Computed values

Q: What does HSE06 on r2SCAN geometries give for a Zn atom (bonded to 4 O; 2.47 Å from the defect) at an O vacancy (charge 0; the missing O was bonded to 1 Ga and 3 Zn; nearest metals Ga at 1.4 Å, Zn at 2.0 Å, Zn at 2.4 Å, Zn at 2.5 Å and Ga at 3.4 Å) in amorphous Ga-Zn oxide (Ga:Zn = 1:2) (remark: such values missed their lab check; a learned potential made the glass; includes a lasting rearrangement of the glass)?
A: The quadrupole coupling C_Q of ⁶⁷Zn is 28.8 MHz.

Q: What does LAK on r2SCAN geometries give for a Zn atom (bonded to 4 O; 3.66 Å from the defect) (the higher in coupling of 2 such) at an O vacancy holding one H (charge -1; as H on metal; the missing O was bonded to 1 In and 3 Zn; nearest metals Zn at 1.9 Å, Zn at 2.0 Å, Zn at 2.1 Å, In at 2.6 Å and Zn at 3.1 Å) in amorphous In-Zn mixed oxide with a molar In-to-Zn ratio of 1:5 (remark: such values missed their lab check; a learned potential made the glass; metals trap two of the electrons, and in HSE06 such forms are almost never as stable as charge +1; the sign means little, as η is near 1)?
A: The quadrupole coupling C_Q of ⁶⁷Zn is -12.0 MHz.

Task: estimate the HSE06 on r2SCAN geometries result for a Zn atom (bonded to 5 O; to 4 O without the defect; 2.56 Å from the defect) at interstitial H (charge +1; as a hydroxyl; nearest metals Zn at 2.4 Å, Zn at 2.5 Å, Zn at 2.6 Å, Zn at 2.7 Å and In at 2.7 Å) in amorphous In-Zn oxide (In:Zn = 1:2) (remark: such values missed their lab check; a learned potential made the glass; the sign means little, as η is near 1).
Answer: quadrupole coupling C_Q of ⁶⁷Zn -12.4 MHz

Q: What does HSE06 on r2SCAN geometries give for a Zn atom (bonded to 4 O; 3.65 Å from the defect) at an O vacancy with one H 2.4 Å away (charge -1; as H on metal; the missing O was bonded to 2 Ga and 1 Zn; the metals nearest to the vacant site are Zn at 1.4 Å, Ga at 1.4 Å, Ga at 2.0 Å, Zn at 3.4 Å and Zn at 3.7 Å) in amorphous InGaZnO4 generated with a cooling rate of 3 K/ps (remark: such values missed their lab check; a learned potential made the glass; it may ionize in a larger cell; metals trap two of the electrons, and in HSE06 such forms are almost never as stable as charge +1)?
A: The quadrupole coupling C_Q of ⁶⁷Zn is 28.1 MHz.